Within HSE06, Na4Pm3YS8 [R-3m, rhombohedral] (remark: 4f levels left out) is found to have a theoretical Eg of 3.10 eV.
Within r2SCAN, Tm5Ir3 [P6_3/mcm, hexagonal] is found to have a wavelength of the reflectance dip of 520 nm and a minimum reflectance of the dip of 49 %.
Within r2SCAN, Ce2CoGe [P21/m] is found to have a ρ × λ (worst axis) of 33.2 ×10⁻¹⁶ Ω m² and a charge-current spin polarization Pj of 24 %.
Within r2SCAN, Ba2ZnN2 [I4/mmm, tetragonal] is found to have an incompressibility of 58 GPa.
Within r2SCAN, La4AgGaO [Cmcm, orthorhombic] is found to have an average net Bader charge per La atom of 1.28 e, an average net Bader charge per Ag atom of -1.79 e, an average net Bader charge per Ga atom of -1.89 e and an average net Bader charge per O atom of -1.46 e.
Li8ThO6 [R-3, rhombohedral] was studied in HSE06, where its theoretical minimum vertical gap between the valence and conduction bands equals 6.34 eV, its bandgap calculated with spin–orbit coupling (SOC) equals 5.87 eV and its theoretical minimum vertical band gap in the presence of SOC equals 6.20 eV.
Sc2AuGe [P2_1/m, monoclinic] was studied in r2SCAN, where its ρ × λ (worst axis) equals 35.5 ×10⁻¹⁶ Ω m².
Ag6AuSn [Pmm2] was studied in r2SCAN, where its formation energy per atom equals -0.01 eV/atom.